[hybrid DFT (HSE06)] HfZrO4 (Pc), Al on Zr's site next to N on O's site, polar orthorhombic phase, Hf and Zr in alternate (001) planes, charge +3, spin 1/2, on the O site with 1 Hf and 2 Zr at a mean 2.11 Å, about C1 symmetry, nucleus: O with 1 N at 1.32 Å, 1 Zr at 2.17 Å and 1 Hf at 2.51 Å, 1.32 Å from the atom with the most spin: N_p↑ − N_p↓ in the atom's PAW sphere = 0.177 electrons
[r²SCAN+rVV10] EtSH adsorbed on chlorinated α-Al2O3(0001), with 5.1 terminal Cl and 5.1 bridging OH per nm², molecular adsorbate, areal density 0.73 nm⁻²: shortest donor-H-to-acceptor distance in O-H···S hydrogen bonds from the surface = 2.10 angstrom
[RPBE at r²SCAN's lattice] wurtzite gallium nitride, Be–Al complex (Be_{i}–Al_{Ga}), q = +2, point group Cs (remark: further local modes may be missing): mean separation of the defect's beryllium atom from 3 neighbouring nitrogen atoms = 1.681 angstrom, mean separation of the defect's aluminum atom from 2 neighbouring nitrogen atoms = 1.844 angstrom
[DFT (r2SCAN)] a-InGaZnO (In:Ga:Zn = 3:1:1), O atom (bonded to 1 In, 1 Ga and 1 Zn at 1.82 to 2.09 Å) (the lower in coupling of 2 such), quenched sample no. 8, free of defects (remark: such values missed their lab check; a learned potential made the glass): ¹⁷O NMR quadrupolar coupling parameter C_Q = -3.69 MHz, electric field gradient asymmetry parameter = 0.56
[DFT (r2SCAN)] titanium disilicide (Cmcm, no. 63), Cr atom occupying a Si lattice site, lowest-energy inequivalent site, rich limits bounded by the elemental phases or spontaneous vacancy formation, competing compounds not considered (remark: not checked against measurements): dissolution energy of Cr from bulk Cr (Ti-rich) = 0.21 eV, dissolution energy of Cr from bulk Cr (Si-rich) = 0.92 eV
[PBE0-D3(BJ) on r²SCAN+rVV10 geometries] silicon-rich amorphous SiN:H containing 13 at.% hydrogen (modeled as Si52N56H16), reaction Si-Si + NH3 → Si-NH2 + H-Si of one molecule with one Si-Si bond, for a typical Si–Si bond of 2.34 Å, with 3 N and 1 Si neighbors on the attacked atom and 2 N and 2 Si on the leaving atom, whose other bonds make angles of 98°, 118° and 121° with this bond (remark: the same calculation in r2SCAN+rVV10 missed its lab check on reaction energies; the glass is a bond-switching model; other bonds change too): ΔE_rxn (vs. free molecule + empty glass, negative = favourable) = 0.88 eV
[HSE06 on r²SCAN geometries] amorphous Ga-Zn mixed oxide with a molar Ga-to-Zn ratio of 5:1, O atom (bonded to 2 Ga and 1 Zn at 1.82 to 1.99 Å) (the higher in coupling of 2 such), quenched sample no. 3, free of defects (remark: such values missed their lab check; a learned potential made the glass): ¹⁷O NMR quadrupolar coupling parameter C_Q = 6.47 MHz
[DFT (r2SCAN)] an O vacancy with added H near the interface of Hf0.5Zr0.5O2/SiO2 on Si(001), 0.1 Å into the amorphous Hf0.5Zr0.5O2 from interface 2, the first interface of SiO2 with Hf0.5Zr0.5O2 (remark: one site in one model; the defect moves or rebonds away from this site; includes a wider rearrangement of the stack; not checked against measurements): dissociation energy for release of a free H atom, defect charge q = +1 in both initial and final states = 2.44 eV
[DFT (r2SCAN)] cubic yttrium oxide (Ia-3, no. 206), F–Al complex (F_{O}–Al_{Y}), Y site (6 × O, 2.25–2.33 Å), q = -1 (remark: such values missed their lab check): initial-state O 1s BE shift vs. pristine bulk (one atom, 2.0 Å from defect center) = -0.07 eV, initial-state O 1s BE shift vs. pristine bulk (one atom, 2.2 Å from defect center) = -0.07 eV, initial-state O 1s BE shift vs. pristine bulk (one atom, 2.5 Å from defect center) = -0.13 eV, initial-state O 1s BE shift vs. pristine bulk (one atom, 2.6 Å from defect center) = -0.71 eV, initial-state O 1s BE shift vs. pristine bulk (one atom, 2.7 Å from defect center) = -0.75 eV, initial-state O 1s core-level binding-energy shift relative to the perfect crystal (single atom 3.8 Å from the defect center, lower value of the 2 inequivalent sites at that distance) = -0.15 eV
[ωB97M-V//ωB97X-D3(BJ)] gas-phase abstraction Ti(CH3CH(CH3)O)4 + H → Ti(CH3CH(CH2)O)(CH3CH(CH3)O)3 + H2 (remark: this method missed its lab check on transition metals' reaction enthalpies): reaction enthalpy ΔH_r (298 K) = -1.6 kJ mol⁻¹, ΔG_rxn (100 °C, 1 bar) = -11.0 kJ mol⁻¹, ΔG_rxn (200 °C, 1 bar) = -13.9 kJ mol⁻¹, ΔG_rxn (300 °C, 1 bar) = -17.1 kJ mol⁻¹, ΔG_rxn (400 °C, 1 bar) = -20.3 kJ mol⁻¹
[rev-vdW-DF2] reaction Rh(CH2CHCH2)(CO)2(g) + 3 NH3(g) → Rh(s) + 3 HCN(g) + 2 CO(g) + 11/2 H2(g) (remark: this method missed its lab check, putting depositions too far uphill): electronic reaction energy ΔE_r = 7.46 eV, reaction free energy at 200 °C with each gas at 1 bar = 2.13 eV, reaction free energy at 300 °C with each gas at 1 bar = 1.29 eV, reaction free energy at 400 °C with each gas at 1 bar = 0.44 eV
[DFT (r2SCAN)] monoclinic (P21/c) ZrO2 with Ho on 18.8% of the cation sites and compensating vacancies on 4.69% of the O sites, stress-free, one quasi-random Zr26Ho6O61 cell (remark: not checked against measurements; the polar phase is strongly distorted; a more distorted form of the stress-free polar phase is lower): relative energy (polar Pca2_1 phase = 0) = -24.5 meV per formula unit
[ωB97M-V/SMD//B3LYP-D4] transition state 2 of the Si(OSiH3)(OH)F-OSiH3 + H2F3⁻ reaction in aqueous solution (Si–O scission, cluster model of SiO2), 3 further explicit waters, etchant at 1 mol/L, associative path; at this point: H transfer: Wiberg bond index of the Si–O bond to the leaving group = 0.43, intrinsic atomic orbital (IAO) charge on the Si center = 1.96 e, leaving O atom charge (IAO) = -0.90 e
[r²SCAN+rVV10] (001) surface of hydroxylated monoclinic ZrO2, 7.5 bridging OH groups per nm², following adsorption of 5.6 HF per nm², 1.07 nm^2 surface supercell (remark: a lower structure may exist; a rebuilt layer, which a real surface needn't reach; from a provisional projection): mean ICOHP of the intact O–Zr back bonds before modification, for surface O bonded to 1 H of the added atoms = -5.75 eV, mean ICOHP of the intact O–Zr back bonds after modification, for surface O bonded to 1 added H = -3.69 eV
[r²SCAN+rVV10] hydrogen-passivated Si(111) surface with one H per outermost Si atom, surface Si atom (bonded to 3 Si, and to Si of the adsorbate; level with the adsorbate-free surface's top heavy atom) beside reacted SiH2 (turned into SiH3 (with H from the slab, on Si)), coverage = 0.87/nm2 (remark: other products may be lower): bond distance R(Si–Si) = 2.35 angstrom, length of the Si–Si bond to the adsorbate = 2.34 angstrom
[r²SCAN on HSE06 geometries] rutile titanium dioxide, Mo atom occupying a Ti lattice site, charge -1, spin 3/2, about D2h symmetry, nucleus: Ti with 6 O at 1.90 to 2.01 Å, 2.95 Å from the atom with the most spin, mean of 2 alike (remark: hardly checked against measurements for such a metal; much of the isotropic part may be the PAW potential's error; the orbital term is left out, and may be large; in a test radical the isotropic part was over 25% off the all-electron value): ⁴⁷Ti isotropic hyperfine coupling constant = -0.95 MHz